{"compound": "P63mc phase of AlN incorporating 1.3×10²¹ Sn atoms per cm³ in place of 2.78% of its Al atoms", "system": "non-SOC calculation, ordered array of neutral impurities, host at its undoped r2SCAN lattice constants", "method": "r2SCAN", "remark": "not checked against measurements", "calculated mean energy of the minority-spin Sn s level in the gap (above the valence band edge) [eV]": 4.52, "calculated bottom of the minority-spin Sn s level in the gap (above the valence band edge) [eV]": 4.30, "calculated top of the minority-spin Sn s level in the gap (above the valence band edge) [eV]": 4.62, "filling of the minority-spin Sn s level in the gap [%]": 0.0, "share on Sn of the minority-spin Sn s level in the gap [%]": 30}